formula & symmetry & case & theory & result & experiment \\
\hline
tetragonal Ni$_2$TiSi$_2$ & No. 139 & non-spin-polarized & DFT-r2SCAN & calculated density 5.78 g/cm3; cohesion energy 5.31 eV per atom; DOS at E$_F$ 0.766 per eV per atom & - \\
tetragonal lutetium oxyfluoride & No. 129 & - & r²SCAN+rVV10 & calculated density 9.31 g/cm3; energy relative to the most stable decomposition products 31 meV per atom; cohesion energy 6.94 eV per atom & - \\
tetragonal AuBiBr$_6$ & No. 84 & - & r²SCAN+rVV10 & calculated density 5.95 g/cm3; energy relative to the most stable decomposition products 61 meV per atom; cohesion energy 2.35 eV per atom & - \\
elpasolite (dipotassium sodium hexafluoroaluminate) & - & - & DFT-PBE & calculated density 2.85 g/cm3; energy relative to the most stable decomposition products -33 meV per atom; cohesion energy 4.50 eV per atom & density 3.002 g/cm³ (elpasolite, calculated from X-ray cell) \\
ThMnH8 & Amm2 & - & DFT-r2SCAN & calculated density 6.78 g/cm3; energy relative to the most stable decomposition products 66 meV per atom; cohesion energy 3.00 eV per atom; DOS at E$_F$ 0.08 per eV per atom & - \\
monoclinic Sn$_2$Au$_3$K & No. 15 & - & DFT-r2SCAN & calculated density 8.47 g/cm3; energy relative to the most stable decomposition products 56 meV per atom; cohesion energy 3.16 eV per atom; DOS at E$_F$ 0.19 per eV per atom & - \\
monoclinic HfSe$_2$S$_3$ & No. 11 & - & r²SCAN+rVV10 & calculated density 5.12 g/cm3; energy relative to the most stable decomposition products 222 meV per atom; cohesion energy 4.26 eV per atom; DOS at E$_F$ 0.17 per eV per atom & - \\
rhombohedral Zr$_2$CAs & No. 166 & - & DFT-r2SCAN & calculated density 6.80 g/cm3; energy relative to the most stable decomposition products 63 meV per atom; cohesion energy 6.57 eV per atom; DOS at E$_F$ 0.36 per eV per atom & - \\
orthorhombic Ni$_2$Ag$_3$F$_7$ & No. 44 & - & r²SCAN+U & calculated density 6.26 g/cm3; energy relative to the most stable decomposition products 71 meV per atom & - \\
rhombohedral perovskite rubidium germanium bromide & - & - & DFT-r2SCAN & calculated density 3.66 g/cm3; energy relative to the most stable decomposition products 17 meV per atom; cohesion energy 2.91 eV per atom & - \\
tetragonal Ta$_2$ScC$_3$ & No. 139 & - & DFT-PBEsol & calculated density 10.98 g/cm3; DOS at E$_F$ 0.22 per eV per atom & - \\
rhombohedral VCr$_3$MgS$_8$ & No. 160 & - & DFT-r2SCAN & calculated density 3.31 g/cm3; energy relative to the most stable decomposition products 42 meV per atom; cohesion energy 4.19 eV per atom & - \\